Calculated properties

Si4Ge3C (No. 215), substitutional In on the Si site (InSi), on 1 of 16 sublattice sites by DFT (LDA) => density of states within about 0.4 eV of the Fermi level 0.167 states/eV per atom
alpha-Zr by DFT (LDA) => density of states within about 0.4 eV of the Fermi level 1.146 states/eV per atom
Fe (No. 139), neutral B interstitial defect (B_i), 32-atom simulation cell by DFT-PBE => density of states within about 0.4 eV of the Fermi level 1.234 states/eV per atom, spin polarisation near the Fermi level 2.23 %, net spin moment of the cell 2.274 μB, largest spin moment on one atom 1.828 μB
Ti2CN (Pmmm), Zr substituting for Ti (next to 6 N), 16.7% Zr by DFT (LDA) => density of states within about 0.4 eV of the Fermi level 0.301 states/eV per atom